{"compound": "AuPdPt₄", "space_group": "P4/mmm", "method": "PBEsol", "bulk modulus [GPa]": 253}
{"compound": "ZrP₂O₆F₂", "system": "neutral missing P atom (VP) in a sheet, 33-atom cell", "method": "HSE06", "electron affinity [eV]": 4.9}
{"compound": "Ni₅V₃", "space_group": "Pbam", "system": "Nb dopant on a vanadium site (Nb(V)) (next to 8 Ni and 4 V), 1 in 12", "method": "r²SCAN", "lattice constant a [Å]": 5.146, "lattice constant b [Å]": 10.27, "lattice constant c [Å]": 3.461, "mean distance from the doped site to its 12 nearest neighbours [Å]": 2.599, "change in volume per atom [%]": 1.495}
{"compound": "Ru₆V₅Si(010)", "space_group": "Cmmm", "system": "6.3 Å film", "method": "N12", "density of states within about 0.2 eV of the Fermi level [states/eV per atom]": 1.058}
{"compound": "Al₂IrV(110)", "space_group": "Fm3̄m", "system": "6.4 Å film", "method": "MACE-MPA-0 (machine-learned potential)", "surface energy [J/m²]": 1.7}
{"compound": "CaBaGe", "space_group": "Pnma", "system": "Bi dopant on a Ca site (BiCa), 1 in 8", "method": "r²SCAN", "substitution energy [eV]": 0.7}
{"compound": "Co3Cu3Al8", "space_group": "P-1", "system": "neutral Cu vacancy (10-fold site), 28-atom cell, from the pure elements", "method": "HSE06", "remark": "doubtful: it includes the strain energy of another functional's geometry", "formation energy [eV]": 1.0}
{"compound": "GeSi₅", "space_group": "Amm2", "system": "Sn dopant on a Ge site (SnGe), 1 in 12", "method": "HSE06", "remark": "doubtful: it includes the strain energy of another functional's geometry", "substitution energy [eV]": 0.5}
{"compound": "ordered In₀.₅Ga₀.₅P", "space_group": "Cmmm", "method": "r²SCAN", "formation energy [eV per atom]": -0.4}
{"compound": "Pt₂CoGe₄", "space_group": "C2/m", "method": "PBEsol", "elastic Debye temperature [K]": 331.4}
{"compound": "SnPbSTe(110)", "space_group": "P2₁/m", "system": "11.0 Å film", "method": "HSE06", "surface energy [J/m²]": 0.1}
{"compound": "Pt₂IrY₃Mg₃", "space_group": "P31m", "system": "neutral Mg-on-Y antisite (MgY), 27-atom cell, from the pure elements", "method": "PBEsol", "formation energy [eV]": 0.9}
{"compound": "Zn₃Ir₃Mg₂(010)", "space_group": "Amm2", "system": "5.9 Å film", "method": "PBEsol", "surface energy [J/m²]": 1.7}
{"compound": "CuCsC₂", "space_group": "P4₂/mmc", "system": "P dopant on a C site (PC), 1 in 16", "method": "LDA", "computed widest gap near the Fermi level [eV]": 1.334, "computed gap between filled and empty levels [eV]": 0.000}
{"compound": "Li₂NaAsO₄", "space_group": "Pmn2₁", "system": "Cl dopant on an O site (ClO) (site 2 of 3), 1 in 16", "method": "r²SCAN+D3(BJ)", "remark": "doubtful: it includes the strain energy of another functional's geometry", "substitution energy [eV]": 3.0}
{"compound": "Mo₃Ta", "space_group": "P4/mmm", "system": "neutral Ta-on-Mo antisite (TaMo) (next to 8 Mo), 32-atom cell, Ta-rich", "method": "r²SCAN+D3(BJ)-ATM+SOC", "remark": "doubtful: it includes the strain energy of another functional's geometry", "formation energy [eV]": -0.6}
{"compound": "HfLi₂F₆", "space_group": "P3̄1m", "system": "neutral interstitial H (Hᵢ), 27-atom cell", "method": "WC", "net spin moment of the cell [μB]": 1.002}
{"compound": "Ta3Mo8", "space_group": "C2/m", "system": "(100) surface, 11.3 Å film", "method": "SG4", "density of states within about 0.2 eV of the Fermi level [states/eV per atom]": 0.802}
{"compound": "Pd₂BaS₄", "space_group": "P2₁/m", "system": "Bi dopant on a S site (BiS) (next to 1 S), 1 in 16", "method": "PBEsol", "net spin moment of the cell [μB]": 1, "largest spin moment on one atom [μB]": 0.230}
{"compound": "LaNiCuSi2", "system": "(100) film, about 8 Å thick (on the ordered crystal's own axes)", "method": "HISS+SOC", "work function [eV]": 4.0}
{"compound": "AlB2P2As", "space_group": "Cmc21", "system": "neutral P vacancy (next to 2 B), 72-atom cell", "method": "r²SCAN", "largest shift of a host atom [Å]": 0.443}
{"compound": "GaCr₂V₂Se₈(110)", "space_group": "Imm2", "system": "15.1 Å film", "method": "vdW-DF-C09", "work function [eV]": 5.0}
{"compound": "Ag₆Rb₆SbSe₁₇", "space_group": "C2", "method": "PBEsol", "largest spin moment on one atom [μB]": 0.259}
{"compound": "Cd₃BeSeTe₃", "space_group": "Cm", "method": "r²SCAN", "volume [Å³ per atom]": 30}